DFT results

Task: estimate the TASK on r2SCAN geometries result for bulk InAs (F-43m) in which Bi substitutes for 6.25% of the As (N_Bi = 1.1×10²¹ cm⁻³) (regular array of uncharged dopant atoms, r2SCAN+rVV10-optimized cell of the undoped host, spin-orbit effects omitted) (remark: not checked against measurements).
Answer: doped-to-undoped conduction band velocity ratio at the filling level for one electron per dopant, corrected for supercell band folding 1.01, spectral weight retained by the unfolded CB at the energy that one electron per dopant would fill it to 96 %, fraction of conduction-band weight on bismuth at the level one electron per dopant would fill to 2.5 % and projection of the pristine host conduction band onto the atom the dopant replaces, at the Fermi energy assuming one electron per dopant 3.1 %

Q: What does ωB97X-D3(BJ) give for the transition state of the gas-phase reaction HfCpCl3 + Si(OH)(NH2)3 → Hf(OSi(NH2)3)Cl3 + CpH (singlet path; second reactant: a molecular model of a silanol on nitride; surface modeled: silicon nitride) (remark: another of the model's groups binds in the highest saddle, which may lie too low)?
A: The imaginary frequency ν‡ (absolute value) is 1326 1/cm, the length of the extra hafnium-nitrogen bond connecting the two reaction partners is 2.40 Å, the Mayer bond index of the additional Hf–N bond joining the two reactants is 0.44 and the Hirshfeld fragment charge (first reactant) is -0.17 e.